Simulation summary

Within LDA, AlGaHfMoO8 (Cm, no. 8) (+1.2% biaxial strain parallel to (010)) is found to have a computed band-gap energy of 1.7 eV.
Within rev-vdW-DF2, SnGeIn2Te5 (R3m, no. 160) (in the SnGeBi2Te5 lattice) is found to have a computed band-gap energy of 0.0 eV.
Y2Ru3Ni (R-3m, no. 166) was studied in PBEsol, where its computed band-gap energy equals 0.0 eV.
NbSi2C3 (P3m1, no. 156) (-3.6% biaxial strain parallel to (11-20)) was studied in r2SCAN, where its computed band-gap energy equals 0.0 eV.